Calculated properties

r2SCAN+rVV10 predicts that Ba1 Sb2 Sn4 in R-3m has a bulk modulus B of 30 GPa.
r2SCAN gives BaNiIr2 in R-3m a bulk modulus B of 103 GPa.
r2SCAN+rVV10 gives MgSb4Te7 in P-3m1 a bulk modulus B of 33 GPa.
r2SCAN+U predicts that LuCu3Fe4O12 in Im-3 has a bulk modulus B of 213 GPa.
r2SCAN predicts that Ga4 La3 Si6 in P-3m1 has a bulk modulus B of 75 GPa.
r2SCAN predicts that BaNdZn3GaO7 in P63mc has a bulk modulus B of 123 GPa.
r2SCAN predicts that Ag3 Rh1 Zn4 in P4/mmm has a bulk modulus B of 120 GPa.
r2SCAN gives Ga2 Rh3 Zn1 in P4/mmm a bulk modulus B of 208 GPa.